[r²SCAN] Zr5Ru4Ga (P4/mmm): states at the Fermi level = 0.47 per eV per atom
[r²SCAN] La2CuGa3 (Fmmm): states at the Fermi level = 0.74 per eV per atom
[r²SCAN] Sc3Ni2Ga (P4/mmm): states at the Fermi level = 0.63 per eV per atom
[r²SCAN] Ba6IrAu2 (Pnnm): states at the Fermi level = 0.54 per eV per atom
[r²SCAN] ZrRhGa2 (Cmcm): states at the Fermi level = 0.43 per eV per atom
[r²SCAN] LaTa4O12 (Im-3m): states at the Fermi level = 0.20 per eV per atom
[r²SCAN] SrPt6B2 (P6/mmm): states at the Fermi level = 0.28 per eV per atom
[r²SCAN] Ca3Pd3Ga8 (Immm): states at the Fermi level = 0.28 per eV per atom